DFT results

Ruddlesden-Popper Ba2SnO4 in I4/mmm by vdW-DF-cx → formation energy per atom -2.60 eV per atom
In3Ga2AsSb4 in Cm by PET-MAD-S 1.6 (machine-learned potential) → formation energy per atom -0.24 eV per atom